First-principles data

formula & space group & case & method & remark & result \\
\hline
(101) surface of α-cristobalite SiO$_{2}$ with 4.9 Q³ silanols/nm² & - & band of the Si-O stretch of OH bonded to Si (one mode per cell) at the reacting site after the step Zr-O-H* + Hf(NMe2)4 → Zr-O-Hf(NMe2)3* + HNMe2 (earlier: ZrCl4 binds at O-H and loses Cl as HCl, then H2O replaces the grafted group's Cl with OH, releasing HCl (three times)), in-plane cell area of 1.6 nm² & rev-vdW-DF2 & the product may have lower forms & bond length averaged over the stretching bonds 1.615 Å \\
ceria (CeO$_{2}$) & Fm$\bar{3}$m & interstitial Ar atom (Ar$_{\mathrm{i}}$) & DFT-HSE06 & this charge state isn't settled & r$_{min}$(Ar–O), charge state q = 0 2.51 Å; r$_{min}$(Ar–O), charge state q = -1 2.52 Å \\
an SnS-type monolayer of Ge2STe (Ge and S above, Ge and Te below) & - & relaxed from a polar start & r2SCAN+rVV10 & not checked against measurements; another form is lower than the polar one & lattice constant along the armchair (AC) axis 4.556 Å; zigzag lattice constant 3.893 Å; height difference h between the uppermost and lowermost atomic planes 2.66 Å; off-center displacement of the metal ions along the armchair axis 0.535 Å; change in electrostatic potential from the vacuum below to the vacuum above -0.071 V \\
initially bare 4H-SiC(11-20), after adsorbing 18.6 F per nm² & - & reaction 1/2 F2(g) → F(surface), 1.07 nm² cell & RPBE//r2SCAN+rVV10 & r2SCAN+rVV10 missed its lab check on metals; a rebuilt layer, which a real surface needn't reach & mean energy change of the reaction on going from zero to this coverage -3.73 eV; mean energy of reaction for raising the coverage from 14.9 per nm² to this value -3.11 eV \\
an O vacancy in amorphous In-Ga-Sn oxide (In:Ga:Sn = 1:1:1) & - & - & DFT-r2SCAN & a learned potential made the glass; not checked against measurements & σ$_{sites}$ of the minimum single-hop vacancy hopping barrier, q = +2 0.40 eV \\
amorphous Ga-Zn oxide (Ga:Zn = 1:2) & - & O atom (bonded to 1 Ga and 3 Zn; 3.29 Å from the defect) at an O vacancy (charge 0; the missing O was bonded to 1 Ga and 3 Zn; nearest metals Zn at 1.4 Å, Ga at 1.7 Å, Zn at 2.5 Å, Zn at 2.7 Å and Zn at 2.8 Å) & HSE06 on r2SCAN geometries & such values missed their lab check; a learned potential made the glass; the sign means little, as η is near 1 & ¹⁷O QCC (C_Q) -2.49 MHz \\
cubic Sc2O3 & Ia-3 & vacancy of Sc, on the Sc site with 6 O neighbours at a mean 2.12 Å, net spin 0 μB at charge +1 and 1 μB at charge 0 & DFT-HSE06 & the spin is unsure; may be a broken-symmetry spin state & (+/0) CTL above the VBM 0.90 eV; (+/0) CTL below the CBM 4.81 eV \\
bare RuO2(110) & - & ordered monolayer of the amine C4H11N (R-NH2 → RNH2*, R = butyl), 3.4 molecules per nm², 2 per cell & optB88-vdW on rev-vdW-DF2 geometries & not checked against measurements; r2SCAN+rVV10's magnetism here may be an artefact; noisy by about 0.05 eV & work function of the bare surface 5.75 eV \\
hydroxylated wurtzite ZnO(0001) (5.6 bridging OH/nm²) & - & surface O atom (bonded to H and 2 Zn; accepting an H bond from O; 0.1 Å above the adsorbate-free surface's top heavy atom) beside intact adsorbed SiH2I2, at a coverage of 0.92/nm² & HSE06 ΔSCF on r2SCAN+rVV10 geometries & its lab check passed, but had no case like this; the slab has an unscreened polarization field; the slab's own field lowers the top's lines by roughly 0.2 eV against the substrate's; at best metastable, as a reacted form is lower; a bond of the surface opens & O 1s BE (vs. E$_{vac}$ of the adsorbate-free surface, one-point calibration to experiment) 534.67 eV; oxygen 1s core-electron binding energy shift (ΔCEBE) from the same level in the substrate 1.55 eV \\
lone Co adatom on 1.5% biaxially compressed Ag(111) & - & - & RPBE & not checked against measurements & adatom migration barrier for hopping in the most favourable direction 0.044 eV \\
ZrSiO4 & I41/amd & N on O's site, charge +3, spin 1, about C1 symmetry, nucleus: Zr with 8 O at 2.02 to 2.71 Å, 3.68 Å from the atom with the most spin & DD-PBE0 on HSE06 geometries & this charge is never the stable one; a lower, rearranged state exists & e²qQ/h (⁹¹Zr) -50.9 MHz; net spin within the atom's Voronoi cell 0.006 electrons \\
Ge$_{4}$SeS$_{3}$ & P$\bar{1}$ & Cr-for-Ge substitution (Cr$_{\mathrm{Ge}}$), ordered alloy, 2i site coordinated by 2 S and 1 Se, mean distance 2.48 Å & r2SCAN+rVV10 & this charge state isn't settled & r$_{min}$(Cr–S), charge state q = -2 2.46 Å; chromium displacement from the lattice site in the -2 charge state 0.86 Å \\
amorphous indium-zinc oxide (1:3 In:Zn) & - & Zn atom (bonded to 4 O; 3.90 Å from the defect) (the higher in coupling of 2 such) at an O vacancy with one H 3.5 Å away (charge -1; as H on metal; the missing O was bonded to 1 In and 3 Zn; the metals nearest to the vacant site are Zn at 1.5 Å, Zn at 2.0 Å, Zn at 2.1 Å, In at 2.1 Å and In at 3.5 Å) & DFT-r2SCAN & such values missed their lab check; a learned potential made the glass; it may ionize in a larger cell; metals trap two of the electrons, and in HSE06 such forms are almost never as stable as charge +1 & nuclear quadrupole coupling constant C_Q of ⁶⁷Zn 20.5 MHz; EFG asymmetry parameter η 0.41 \\
wurtzite GaN & - & Cd-for-Ga substitution complexed with a S-for-N substitution (Cd$_{\mathrm{Ga}}$–S$_{\mathrm{N}}$), charge +1, spin 1/2, about C1 symmetry, nucleus: N with 3 Ga at 1.90 to 1.92 Å and 1 Cd at 2.10 Å, 3.63 Å from the atom with the most spin & PBEsol on HSE06 geometries & - & ¹⁴N Fermi contact hyperfine constant 1.65 MHz; axial part b of the ¹⁴N hyperfine interaction (A∥ = a$_{iso}$ + 2b) 3.41 MHz; e²Qq/h (¹⁴N) -0.85 MHz; net spin within the atom's Voronoi cell 0.067 electrons \\
beta-Ga2O3 & C2/m & Fe on Ga's site next to Zn on Ga's site, in its lowest form at each charge & DFT-r2SCAN & the spin is unsure; not checked against measurements & relaxation volume in charge state +1 with the Fermi level at the valence band maximum -1.5 Å3; relaxation volume for q = +1, E$_{F}$ at the CBM 5.7 Å3 \\
m-ZrO$_{2}$ & - & Li-for-Zr substitution (Li$_{\mathrm{Zr}}$), defect charge -3, C1 point symmetry & HSE06 at r2SCAN's lattice & - & shortest Li–O bond length at the defect 1.929 Å \\